DFT results

AgCuZnSiTe4 (I-4) by r2SCAN + spin-orbit coupling (remark: The undoped crystal's own electrons and holes change the coefficient by 10 μV/K or more up to 10¹⁹ per cm³ at 600 K and up to 10¹⁹ at 900 K, and the second set's often at heavier doping and lower temperature too. Those values, of which some even have their sign reversed, hang on the gap, and on giving electrons and holes the same relaxation time. r2SCAN usually makes a gap too narrow. HSE06 gives these bands a gap of 0.79 eV) → intrinsic Saa(300 K) -254 uV/K, intrinsic Saa(600 K) -181 uV/K, intrinsic Saa(900 K) -134 uV/K, intrinsic Seebeck coefficient along the c axis at room temperature -290 uV/K, intrinsic Seebeck coefficient along the c axis at 600 K -123 uV/K, intrinsic Seebeck coefficient along the c axis at 900 K -59 uV/K
BaPt (P63/mmc) by r2SCAN + spin-orbit coupling (remark: The undoped crystal's own electrons and holes change the coefficient by 10 μV/K or more up to 10²¹ per cm³ at 300 K, up to 10²¹ at 600 K and up to 10²¹ at 900 K, and the second set's often at heavier doping and lower temperature too. Those values, of which some even have their sign reversed, hang on the overlap, and on giving electrons and holes the same relaxation time. HSE06 gives these bands no gap) → intrinsic Saa(300 K) -17 uV/K, intrinsic Saa(600 K) -24 uV/K, intrinsic Saa(900 K) -24 uV/K, intrinsic Seebeck coefficient along the c axis at room temperature 0 uV/K, intrinsic Seebeck coefficient along the c axis at 600 K -4 uV/K, intrinsic Seebeck coefficient along the c axis at 900 K -5 uV/K
La2BiO5 (P2_1/c) by HSE06 + spin-orbit coupling → intrinsic thermopower at room temperature -9 uV/K, intrinsic thermopower at 600 K -5 uV/K, intrinsic thermopower at 900 K -6 uV/K
Rb2Se3 (Cmc21) by HSE06 + spin-orbit coupling → intrinsic thermopower at 900 K -797 uV/K
Ba2ZnUO6 (Fm-3m) by r2SCAN + spin-orbit coupling → intrinsic thermopower at 900 K 992 uV/K
La3CuSiSe7 (P6_3) by r2SCAN + spin-orbit coupling → intrinsic thermopower at 900 K -484 uV/K
Cu2SO4 (Fddd) by r2SCAN + spin-orbit coupling → intrinsic Saa(900 K) -281 uV/K, Sb (undoped, 900 K) -804 uV/K, intrinsic Seebeck coefficient along the c axis at 900 K -600 uV/K
Ag2HgSiTe3Se (Cm) by r2SCAN + spin-orbit coupling (remark: The undoped crystal's own electrons and holes change the coefficient by 10 μV/K or more up to 10¹⁸ per cm³ at 600 K and up to 10¹⁹ at 900 K, and the second set's often at heavier doping and lower temperature too. Those values, of which some even have their sign reversed, hang on the gap, and on giving electrons and holes the same relaxation time. r2SCAN usually makes a gap too narrow. HSE06 gives these bands a gap of 0.83 eV) → intrinsic S at room temperature along the principal axis with the smallest σ -610 uV/K, intrinsic S at T = 600 K along the principal axis with the smallest σ -264 uV/K, intrinsic S at T = 900 K along the principal axis with the smallest σ -70 uV/K
Ni2In-type CaH2 (P63/mmc) by r2SCAN + spin-orbit coupling → intrinsic thermopower at 600 K 296 uV/K, intrinsic thermopower at 900 K 186 uV/K
PrP5 (P21/m) by r2SCAN + spin-orbit coupling (remark: The undoped crystal's own electrons and holes change the coefficient by 10 μV/K or more up to 10¹⁸ per cm³ at 300 K, up to 10²⁰ at 600 K and up to 10²⁰ at 900 K, and the second set's often at heavier doping and lower temperature too. Those values, of which some even have their sign reversed, hang on the gap, and on giving electrons and holes the same relaxation time. r2SCAN usually makes a gap too narrow. In the DFT code and without spin-orbit coupling, HSE06 gives these bands a gap of 0.53 eV) → intrinsic S at room temperature along the principal axis with the smallest σ 77 uV/K, intrinsic S at T = 600 K along the principal axis with the smallest σ 39 uV/K, intrinsic S at T = 900 K along the principal axis with the smallest σ 14 uV/K
InSe3 (P1) by HSE06 + spin-orbit coupling → intrinsic Seebeck coefficient along the direction of highest electrical conductivity at 900 K -772 uV/K, intrinsic thermopower along the second most conductive direction at 900 K -114 uV/K, intrinsic S at T = 900 K along the principal axis with the smallest σ -654 uV/K
PbSnTe2 (R-3m) by r2SCAN + spin-orbit coupling (remark: The undoped crystal's own electrons and holes change the coefficient by 10 μV/K or more up to 10¹⁸ per cm³ at 300 K, up to 10¹⁹ at 600 K and up to 10²⁰ at 900 K, and the second set's often at heavier doping and lower temperature too. Those values hang on the gap, and on giving electrons and holes the same relaxation time. r2SCAN usually makes a gap too narrow. HSE06 gives these bands a gap of 0.06 eV) → intrinsic thermopower at room temperature 14 uV/K, intrinsic thermopower at 600 K 34 uV/K, intrinsic thermopower at 900 K 37 uV/K